Simulation summary

Calculations on Cd2MgO5Zn2 (space group Cm, no. 8) with PBE+D3 (remark: doubtful: it includes the strain energy of another functional's geometry) yield a ΔH_mix relative to MgZn4O5 (Cm) and MgCd4O5 (Cm) of 9.523 meV/atom.